Aurivillius-phase strontium bismuth tantalate [Cmc2_1, orthorhombic], F_i defect by DFT (r2SCAN) (remark: the guest may have taken a host atom's site; this charge state isn't settled) -> distance from the F atom to its nearest neighbour, Ta (charge +5) 2.01 Å